DFT results

## one K interstitial in FSG (SiOF) with 7% F, charge state +1, averaged over the lowest-energy site in each cell
r²SCAN results
remark: this method missed its lab check; the glass is a bond-switching model
shortest interatomic distance from K: 2.69 Å

## an extra K atom in amorphous Si2N2O, charge +1, mean over cells' lowest sites
r²SCAN results
remark: this method missed its lab check; a learned potential made the glass; the guest binds to a flaw of the glass in some cells
shortest interatomic distance from K: 2.63 Å

## K_i in amorphous Si<sub>3</sub>N<sub>4</sub>, charge state +1, averaged over the lowest-energy site in each cell
r²SCAN results
remark: this method missed its lab check; a learned potential made the glass; the guest binds to a flaw of the glass in some cells
shortest interatomic distance from K: 2.56 Å

## an extra K atom in hydrogenated amorphous silicon carbonitride (SiCN:H) with 39% H, charge +1, mean over cells' lowest sites
r²SCAN results
remark: this method missed its lab check; the glass is a bond-switching model
shortest interatomic distance from K: 2.59 Å

## an extra K atom in amorphous CaMgSi2O6, charge +1, mean over cells' lowest sites
r²SCAN results
remark: this method missed its lab check; a learned potential made the glass
shortest interatomic distance from K: 2.59 Å

## K_i in amorphous TiSi<sub>2</sub>O<sub>6</sub>, charge state +1, averaged over the lowest-energy site in each cell
r²SCAN results
remark: this method missed its lab check; a learned potential made the glass
shortest interatomic distance from K: 2.79 Å